Simulation summary

amorphous In-Ga-Zn oxide (In:Ga:Zn = 2:1:2), O atom (bonded to 2 Ga and 1 Zn; 2.77 Å from the defect) at an O vacancy holding one H (charge -1; as H on metal; the missing O was bonded to 2 Ga and 1 Zn; nearest metals Zn at 1.7 Å, Ga at 1.8 Å, Ga at 2.6 Å, Zn at 2.9 Å and In at 3.2 Å) by LAK on r²SCAN geometries (remark: such values missed their lab check; a learned potential made the glass; it may ionize in a larger cell; metals trap two of the electrons, and in HSE06 such forms are almost never as stable as charge +1; includes a lasting rearrangement of the glass) => quadrupole coupling C_Q of ¹⁷O 4.49 MHz
Ga₂O₃ with an amorphous structure, O atom (bonded to 3 Ga at 1.90 to 2.00 Å), defect-free, quenched sample 1 by HSE06 on r²SCAN geometries (remark: such values missed their lab check; a learned potential made the glass) => quadrupole coupling C_Q of ¹⁷O 5.78 MHz
indium zinc oxide (amorphous, 1 In per 3 Zn), O atom (bonded to 1 In and 3 Zn; 3.91 Å from the defect) at an O vacancy (charge +2; the missing O was bonded to 1 In and 3 Zn; nearest metals Zn at 2.0 Å, Zn at 2.3 Å, In at 2.6 Å, Zn at 2.7 Å and Zn at 3.3 Å) by LAK on r²SCAN geometries (remark: such values missed their lab check; a learned potential made the glass) => quadrupole coupling C_Q of ¹⁷O 0.73 MHz
amorphous In-Zn oxide (In:Zn = 1:5), O atom (bonded to 2 In and 2 Zn; 3.89 Å from the defect) at interstitial H (charge -1; as H on metal; nearest metals Zn at 1.6 Å, Zn at 1.7 Å, Zn at 2.7 Å, Zn at 2.8 Å and In at 2.8 Å) by HSE06 on r²SCAN geometries (remark: such values missed their lab check; a learned potential made the glass; usually not the lowest form at this charge) => quadrupole coupling C_Q of ¹⁷O 3.09 MHz